First-principles data

wurtzite Al0.67Sc0.33N(0001) thin-film capacitor with its top and bottom Pt(111) electrodes shorted together, 8 cation planes thick, ordered alloy with zigzag chains of the rarer cation, fcc Pt strained to fit the film, abrupt single-domain model, with Nb in place of the metal of the electrode's first plane at its top interface, polarized toward the top interface, at the interface that the polarization points toward; r²SCAN+rVV10 (remark: not checked against measurements; an electrode reconstructed); Sc(film)–Nb(electrode) contacts per unit interface area: 25.3 per nm²; shortest contact distance between film Sc and electrode Nb atoms: 2.91 angstrom; mean separation of film Sc and electrode Nb atoms in contact across the interface: 3.74 angstrom; Al(film)–Nb(electrode) contacts per unit interface area: 21.7 per nm²; shortest contact distance between film Al and electrode Nb atoms: 3.07 angstrom; mean separation of film Al and electrode Nb atoms in contact across the interface: 3.10 angstrom